Simulation summary

At the r2SCAN+rVV10 level, CaC2-type C$_{2}$Lu shows a largest plasma energy ħω_p along any direction of 8.20 eV and a largest minus smallest principal plasma frequency of 1.24 eV. At the r2SCAN+rVV10 level, BiCsIn$_{3}$ in P4/nmm shows a largest plasma energy ħω_p along any direction of 3.82 eV and a largest minus smallest principal plasma frequency of 3.04 eV. At the r2SCAN+rVV10 level, HgIn$_{5}$Pt$_{6}$ in P$\bar{6}$2m shows a largest plasma energy ħω_p along any direction of 6.53 eV and a largest minus smallest principal plasma frequency of 0.82 eV. According to r2SCAN+rVV10, As$_{4}$BaIr$_{4}$Na in Cmmm has a largest plasma energy ħω_p along any direction of 3.56 eV and a largest minus smallest principal plasma frequency of 0.47 eV.